Simulation summary

Within r2SCAN, VRh3 (space group Pmmn) is found to have an intensity reflection coefficient at 450 nm of 72 %, an intensity reflection coefficient at 550 nm of 72 %, an intensity reflection coefficient at 633 nm of 71 % and an intensity reflection coefficient at 650 nm of 70 %.
Within r2SCAN, RuRh4Pt4 (space group I4/mmm) is found to have an intensity reflection coefficient at 450 nm of 75 %, an intensity reflection coefficient at 550 nm of 79 %, an intensity reflection coefficient at 633 nm of 79 % and an intensity reflection coefficient at 650 nm of 79 %.
Within r2SCAN, anti-CdI2-type Ti2O (space group P-3m1) is found to have an intensity reflection coefficient at 450 nm of 44 %, an intensity reflection coefficient at 550 nm of 50 %, an intensity reflection coefficient at 633 nm of 53 % and an intensity reflection coefficient at 650 nm of 53 %.
Sc4AsTe4 (space group C2/m) was studied in r2SCAN+rVV10, where its intensity reflection coefficient at 450 nm equals 34 %, its intensity reflection coefficient at 550 nm equals 39 %, its intensity reflection coefficient at 633 nm equals 38 % and its intensity reflection coefficient at 650 nm equals 37 %.